Relaxed structures from a DFT study of CH2N adsorbed on Sc/Si-terminated ScSi(010) (axes c < a < b)

They can include metastable forms and reference structures, such as a clean host or a free molecule. Learned potentials proposed many of the starting structures, and made any amorphous part.

A slab (CH2NSc32Si32), relaxed in rev-vdW-DF2 with the first 32 atoms held:
68
Lattice="10.8048 0 0 -0.896 10.7675 0 0 0 25" pbc="T T F"
Sc 0.619 0.673 6
Sc 6.022 0.673 6
Sc 3.096 3.365 6
Sc 8.499 3.365 6
Sc 0.171 6.057 6
Sc 5.574 6.057 6
Sc 2.648 8.749 6
Sc 8.051 8.749 6
Si 3.321 0.673 6.562
Si 8.723 0.673 6.562
Si 0.395 3.365 6.562
Si 5.798 3.365 6.562
Si 2.873 6.057 6.562
Si 8.275 6.057 6.562
Si -0.053 8.749 6.562
Si 5.35 8.749 6.562
Si 4.559 2.019 8.182
Si 9.961 2.019 8.182
Si 1.634 4.711 8.182
Si 7.036 4.711 8.182
Si 4.111 7.403 8.182
Si 9.514 7.403 8.182
Si 1.186 10.095 8.182
Si 6.588 10.095 8.182
Sc 1.858 2.019 8.744
Sc 7.26 2.019 8.744
Sc 4.335 4.711 8.744
Sc 9.738 4.711 8.744
Sc 1.41 7.403 8.744
Sc 6.812 7.403 8.744
Sc 3.887 10.095 8.744
Sc 9.289 10.095 8.744
Sc 4.57 1.987 10.947
Sc 9.968 2.059 10.944
Sc 1.621 4.705 10.942
Sc 7.04 4.703 10.945
Sc 4.092 7.389 10.94
Sc 6.584 10.108 10.943
Sc 9.515 7.421 10.958
Sc 1.213 10.084 10.961
Si 6.791 7.395 11.428
Si 9.354 10.18 11.409
Si 1.868 2.008 11.509
Si 7.266 2.028 11.513
Si 4.329 4.687 11.472
Si 9.723 4.735 11.523
Si 1.408 7.4 11.523
Si 3.898 10.064 11.542
Si 8.056 8.852 12.898
Si 0.184 6.03 13.14
Si 5.545 5.999 13.093
Si 0.621 0.646 13.172
Si 6.03 0.648 13.185
Si 3.108 3.349 13.161
Si 8.498 3.413 13.19
Si 2.65 8.728 13.213
Sc 3.315 0.671 13.603
Sc 8.729 0.704 13.57
Sc 0.417 3.347 13.587
Sc 5.799 3.354 13.589
Sc 2.876 6.031 13.582
Sc 8.265 6.3 13.716
Sc -0.15 8.669 13.676
Sc 5.526 8.654 13.7
N 7.401 8.281 14.572
C 8.6 7.966 15.308
H 9.257 8.864 15.492
H 8.401 7.533 16.306

A slab (CH2NSc32Si32), relaxed in rev-vdW-DF2 with the first 32 atoms held:
68
Lattice="10.8048 0 0 -0.896 10.7675 0 0 0 25" pbc="T T F"
Sc 0.619 0.673 6
Sc 6.022 0.673 6
Sc 3.096 3.365 6
Sc 8.499 3.365 6
Sc 0.171 6.057 6
Sc 5.574 6.057 6
Sc 2.648 8.749 6
Sc 8.051 8.749 6
Si 3.321 0.673 6.562
Si 8.723 0.673 6.562
Si 0.395 3.365 6.562
Si 5.798 3.365 6.562
Si 2.873 6.057 6.562
Si 8.275 6.057 6.562
Si -0.053 8.749 6.562
Si 5.35 8.749 6.562
Si 4.559 2.019 8.182
Si 9.961 2.019 8.182
Si 1.634 4.711 8.182
Si 7.036 4.711 8.182
Si 4.111 7.403 8.182
Si 9.514 7.403 8.182
Si 1.186 10.095 8.182
Si 6.588 10.095 8.182
Sc 1.858 2.019 8.744
Sc 7.26 2.019 8.744
Sc 4.335 4.711 8.744
Sc 9.738 4.711 8.744
Sc 1.41 7.403 8.744
Sc 6.812 7.403 8.744
Sc 3.887 10.095 8.744
Sc 9.289 10.095 8.744
Sc 4.559 2.018 10.939
Sc 9.961 2.019 10.937
Sc 7.054 4.694 10.923
Sc 9.513 7.403 10.939
Sc 1.167 10.111 10.923
Sc 1.648 4.726 10.956
Sc 4.111 7.402 10.951
Sc 6.574 10.079 10.956
Si 1.858 2.039 11.503
Si 7.26 1.998 11.503
Si 4.341 4.704 11.492
Si 9.758 4.712 11.503
Si 1.402 7.408 11.492
Si 6.819 7.397 11.492
Si 3.881 10.101 11.492
Si 9.269 10.092 11.503
Si 5.643 5.992 13.06
Si 2.579 8.812 13.061
Si 6.012 0.632 13.178
Si 0.603 0.687 13.159
Si 8.515 3.35 13.159
Si 3.106 3.405 13.178
Si 0.21 6.069 13.178
Si 8.011 8.735 13.178
Sc 3.302 0.697 13.572
Sc 8.71 0.659 13.592
Sc 5.816 3.34 13.572
Sc 0.408 3.379 13.592
Sc 8.301 6.04 13.572
Sc -0.079 8.765 13.572
Sc 3.002 6.197 13.735
Sc 5.218 8.606 13.737
N 4.109 7.4 15.247
C 4.107 7.396 16.522
H 3.475 6.708 17.122
H 4.734 8.079 17.132

A slab (CH2NSc32Si32), relaxed in rev-vdW-DF2 with the first 32 atoms held:
68
Lattice="10.8048 0 0 -0.896 10.7675 0 0 0 25" pbc="T T F"
Sc 0.619 0.673 6
Sc 6.022 0.673 6
Sc 3.096 3.365 6
Sc 8.499 3.365 6
Sc 0.171 6.057 6
Sc 5.574 6.057 6
Sc 2.648 8.749 6
Sc 8.051 8.749 6
Si 3.321 0.673 6.562
Si 8.723 0.673 6.562
Si 0.395 3.365 6.562
Si 5.798 3.365 6.562
Si 2.873 6.057 6.562
Si 8.275 6.057 6.562
Si -0.053 8.749 6.562
Si 5.35 8.749 6.562
Si 4.559 2.019 8.182
Si 9.961 2.019 8.182
Si 1.634 4.711 8.182
Si 7.036 4.711 8.182
Si 4.111 7.403 8.182
Si 9.514 7.403 8.182
Si 1.186 10.095 8.182
Si 6.588 10.095 8.182
Sc 1.858 2.019 8.744
Sc 7.26 2.019 8.744
Sc 4.335 4.711 8.744
Sc 9.738 4.711 8.744
Sc 1.41 7.403 8.744
Sc 6.812 7.403 8.744
Sc 3.887 10.095 8.744
Sc 9.289 10.095 8.744
Sc 4.542 2.037 10.923
Sc 1.633 4.71 10.936
Sc 7.036 4.714 10.938
Sc 9.533 7.386 10.923
Sc 1.189 10.094 10.938
Sc 6.593 10.099 10.948
Sc 9.947 2.003 10.96
Sc 4.125 7.418 10.953
Si 1.838 2.016 11.505
Si 7.256 2.031 11.492
Si 4.335 4.733 11.502
Si 9.736 4.691 11.505
Si 1.432 7.404 11.502
Si 6.819 7.403 11.493
Si 3.887 10.101 11.493
Si 9.302 10.091 11.492
Si 5.952 0.741 13.063
Si 8.124 8.685 13.063
Si 0.584 0.659 13.183
Si 8.488 3.328 13.183
Si 3.08 3.38 13.159
Si 0.188 6.041 13.159
Si 5.583 6.102 13.175
Si 2.693 8.761 13.175
Sc 3.297 0.688 13.574
Sc 0.382 3.35 13.595
Sc 5.779 3.395 13.57
Sc 8.292 6.035 13.574
Sc 2.886 6.071 13.591
Sc -0.021 8.732 13.57
Sc 8.588 0.526 13.744
Sc 5.49 8.902 13.742
N 6.564 10.068 15.219
H 8.81 0.769 15.933
C 7.148 10.704 16.141
H 7.011 10.556 17.226

A slab (CH2NSc32Si32), relaxed in rev-vdW-DF2 with the first 32 atoms held:
68
Lattice="10.8048 0 0 -0.896 10.7675 0 0 0 25" pbc="T T F"
Sc 0.619 0.673 6
Sc 6.022 0.673 6
Sc 3.096 3.365 6
Sc 8.499 3.365 6
Sc 0.171 6.057 6
Sc 5.574 6.057 6
Sc 2.648 8.749 6
Sc 8.051 8.749 6
Si 3.321 0.673 6.562
Si 8.723 0.673 6.562
Si 0.395 3.365 6.562
Si 5.798 3.365 6.562
Si 2.873 6.057 6.562
Si 8.275 6.057 6.562
Si -0.053 8.749 6.562
Si 5.35 8.749 6.562
Si 4.559 2.019 8.182
Si 9.961 2.019 8.182
Si 1.634 4.711 8.182
Si 7.036 4.711 8.182
Si 4.111 7.403 8.182
Si 9.514 7.403 8.182
Si 1.186 10.095 8.182
Si 6.588 10.095 8.182
Sc 1.858 2.019 8.744
Sc 7.26 2.019 8.744
Sc 4.335 4.711 8.744
Sc 9.738 4.711 8.744
Sc 1.41 7.403 8.744
Sc 6.812 7.403 8.744
Sc 3.887 10.095 8.744
Sc 9.289 10.095 8.744
Sc 4.559 1.994 10.932
Sc 9.967 2.038 10.926
Sc 1.603 4.712 10.938
Sc 7.022 4.694 10.935
Sc 4.108 7.392 10.946
Sc 1.198 10.102 10.927
Sc 9.487 7.425 10.989
Sc 6.607 10.072 10.974
Si 9.312 10.127 11.445
Si 1.858 2.022 11.483
Si 7.259 2.002 11.499
Si 4.306 4.683 11.457
Si 9.716 4.722 11.521
Si 1.397 7.404 11.504
Si 6.81 7.394 11.486
Si 3.897 10.077 11.523
Si 0.623 0.679 13.13
Si 3.088 3.36 13.144
Si 5.507 5.973 13.07
Si 6.023 0.651 13.16
Si 8.489 3.36 13.163
Si 0.147 6.061 13.175
Si 2.652 8.742 13.158
Si 8.112 8.787 13.243
Sc 3.309 0.685 13.573
Sc 8.735 0.665 13.578
Sc 5.784 3.342 13.569
Sc 0.402 3.357 13.577
Sc 2.859 6.044 13.574
Sc -0.046 8.767 13.587
Sc 8.162 6.122 13.664
Sc 5.434 8.636 13.733
N 7.379 7.742 14.663
C 6.672 8.444 15.645
H 7.072 9.437 15.928
H 6.35 7.855 16.515

A slab (CH2NSc32Si32), relaxed in rev-vdW-DF2 with the first 32 atoms held:
68
Lattice="10.8048 0 0 -0.896 10.7675 0 0 0 25" pbc="T T F"
Sc 0.619 0.673 6
Sc 6.022 0.673 6
Sc 3.096 3.365 6
Sc 8.499 3.365 6
Sc 0.171 6.057 6
Sc 5.574 6.057 6
Sc 2.648 8.749 6
Sc 8.051 8.749 6
Si 3.321 0.673 6.562
Si 8.723 0.673 6.562
Si 0.395 3.365 6.562
Si 5.798 3.365 6.562
Si 2.873 6.057 6.562
Si 8.275 6.057 6.562
Si -0.053 8.749 6.562
Si 5.35 8.749 6.562
Si 4.559 2.019 8.182
Si 9.961 2.019 8.182
Si 1.634 4.711 8.182
Si 7.036 4.711 8.182
Si 4.111 7.403 8.182
Si 9.514 7.403 8.182
Si 1.186 10.095 8.182
Si 6.588 10.095 8.182
Sc 1.858 2.019 8.744
Sc 7.26 2.019 8.744
Sc 4.335 4.711 8.744
Sc 9.738 4.711 8.744
Sc 1.41 7.403 8.744
Sc 6.812 7.403 8.744
Sc 3.887 10.095 8.744
Sc 9.289 10.095 8.744
Sc 9.975 2.082 10.931
Sc 7.026 4.66 10.926
Sc 4.061 7.388 10.926
Sc 1.248 10.114 10.931
Sc 4.587 1.988 10.953
Sc 1.6 4.736 10.953
Sc 9.494 7.421 10.967
Sc 6.608 10.077 10.968
Si 6.763 7.349 11.414
Si 9.358 10.17 11.422
Si 1.882 2.045 11.477
Si 7.283 1.995 11.532
Si 4.309 4.682 11.458
Si 9.709 4.746 11.545
Si 1.384 7.424 11.531
Si 3.924 10.069 11.545
Si 8.059 8.758 12.91
Si 0.668 0.727 13.118
Si 5.511 5.989 13.067
Si 6.067 0.631 13.221
Si 3.098 3.367 13.16
Si 8.494 3.382 13.195
Si 0.125 6.098 13.221
Si 2.665 8.746 13.195
Sc 8.806 0.632 13.581
Sc 3.343 0.681 13.588
Sc 5.797 3.347 13.584
Sc 0.401 3.388 13.588
Sc 2.855 6.055 13.584
Sc -0.101 8.828 13.58
Sc 8.15 6.198 13.676
Sc 5.5 8.636 13.676
N 7.454 8.104 14.57
C 8.441 9.165 14.882
H 9.314 8.803 15.493
H 8.018 10.011 15.491
